First-principles data

| crystal | system | theory | remark | result |
|---|---|---|---|---|
| the aqueous cleavage of the Si-N bond of Si(NH2)2-NH in the ring Si(NH2)2NH(SiH2NH) (a cluster model of silicon nitride) by HF with H3O⁺ | 3 further explicit waters, etchant at 1 mol/L, its parts already together, associative path | ωB97M-V/SMD//B3LYP-D4 | this method missed its lab check; ωB97M-V's Si-N barriers are far below those from measured etch rates | Gibbs energy barrier at 25 °C (largest rise from the reactants or any minimum reached first) 12.7 kJ/mol; log10 of the Eyring rate per bond in s⁻¹ (25 °C, 1 mol/L of preassociated etchant) 10.6 |
| the aqueous cleavage of the Si-O bond of Si(OSiH3)F2-OSiH3 (a cluster model of SiO2) by HF with acetic acid | 3 further explicit waters, etchant at 1 mol/L, its parts already together, associative path | PBE0-D3(BJ)/SMD//B3LYP-D4 | this method missed its lab check | Gibbs energy barrier at 25 °C (largest rise from the reactants or any minimum reached first) 45.0 kJ/mol; log10 of the Eyring rate per bond in s⁻¹ (25 °C, 1 mol/L of preassociated etchant) 4.9 |
| the aqueous cleavage of the Si-N bond of Si(NH2)3-N(SiH3)2 (a cluster model of silicon nitride) by H2SO4 | 3 further explicit waters, etchant at 1 mol/L, its parts already together, an alternative to the lowest path found, associative path | ωB97M-V/C-PCM//B3LYP-D4 | this method missed its lab check; ωB97M-V's Si-N barriers are far below those from measured etch rates | Gibbs energy barrier at 25 °C (largest rise from the reactants or any minimum reached first) 87.0 kJ/mol |
| acidic hydrolysis of Ge(OH)$_{3}$-F with H$_{3}$O⁺ in aqueous solution (Ge–F bond scission) | 3 further explicit waters, etchant at 1 mol/L, an alternative to the lowest path found, associative path | r2SCAN-D4/SMD//B3LYP-D4 | this method missed its lab check; probably too high, as the hydronium must stay beside the bond | Gibbs energy barrier at 25 °C (largest rise from the reactants or any minimum reached first) 60.1 kJ/mol |